First-principles data

r2SCAN with semicore states predicts that a Zn atom (bonded to 4 O at 1.88 to 2.20 Å) in non-crystalline InGaZnO4 (non-defective cell, melt-quench realization 5) (remark: such values missed their lab check; a learned potential made the glass) has a C_Q(⁶⁷Zn) of 34.8 MHz.